DFT results

We ran DFT-r2SCAN on stannite-type copper manganese tin selenide (+2% (001) biaxial strain) and found that its lowest optical phonon at the zone centre (negative if imaginary) is 55.32 cm⁻¹.